Computed values

| compound | theory | m_spin(Lu) [μ_B] |
|---|---|---|
| hcp lutetium | rev-vdW-DF2 | 0.00 |